DFT results

When NaAgPbSnCl6 (space group R3) is calculated with PET-OMat-S (machine-learned potential), the bulk modulus is 19 GPa. When ZnHfO3 (zinc hafnium oxide) (space group R3c) is calculated with PBEsol, the bulk modulus is 180 GPa. When Ga3I4InSe4 (space group P1) is calculated with HSE06+D3(BJ), the bulk modulus is 18 GPa. We ran PBEsol on O6SrTeZr (space group P312) and found that its bulk modulus is 92 GPa. When TiNiSi (titanium nickel silicide) (space group P-62m) is calculated with MACE-MPA-0 (machine-learned potential), the bulk modulus is 165 GPa. When Rb3CuI2 (rubidium copper iodide) (space group Immm) is calculated with PET-MAD-S 1.6 (machine-learned potential), the bulk modulus is 9 GPa. When ε-Fe2N-type divanadium carbide is calculated with PET-OMAD-S (machine-learned potential), the bulk modulus is 232 GPa. We ran PBEsol on Y2GaGe (yttrium gallium germanide) (space group Amm2) and found that its bulk modulus is 81 GPa. We ran PBEsol on PS2Sc3 (space group Immm) and found that its bulk modulus is 106 GPa. When ScZrRh2 (space group Fm-3m) is calculated with PET-OMAD-S (machine-learned potential), the bulk modulus is 156 GPa. When AlCdGaSe2Te2 (space group C2) is calculated with PBEsol, the bulk modulus is 34 GPa. When PTeY2 (space group R-3m) is calculated with PBEsol, the bulk modulus is 79 GPa. We ran PET-OMat-S (machine-learned potential) on ordered Zr0.5Ti0.5V5 (space group C2/m) and found that its bulk modulus is 140 GPa. We ran PBEsol on intermetallic Na4Ni3Pd3 (space group Cm) and found that its bulk modulus is 57 GPa. We ran PET-OMat-S (machine-learned potential) on K4Na2PAs (space group P-6m2) and found that its bulk modulus is 15 GPa. We ran PET-OMat-S (machine-learned potential) on As2Fe2O7 (space group C2/m) (remark: doubtful: it relaxed to a cell whose proportions differ from the given one's by over 8%) and found that its bulk modulus is 105 GPa. When CsI6Sb (space group R-3m) is calculated with PBEsol+D3(BJ), the bulk modulus is 23 GPa. When NbTiSi (niobium titanium silicide) (space group I4/mmm) is calculated with HSE06, the bulk modulus is 180 GPa. When Cu6Zn2N (space group Fm-3m) is calculated with PBEsol, the bulk modulus is 154 GPa. When As2In7P2Sb3 (space group R3m) is calculated with PET-OMat-S (machine-learned potential), the bulk modulus is 43 GPa. When HgLi2Se4Si (space group I-42m) is calculated with rev-vdW-DF2, the bulk modulus is 36 GPa. When Ti4MoRu3 (space group P4/mmm) is calculated with SevenNet-l3i5 (machine-learned potential), the bulk modulus is 224 GPa. We ran PET-OMAD-S (machine-learned potential) on BGa4NP4 (space group R3m) and found that its bulk modulus is 102 GPa. When As2Ga4InSb3 (space group Imm2) is calculated with PBEsol, the bulk modulus is 55 GPa.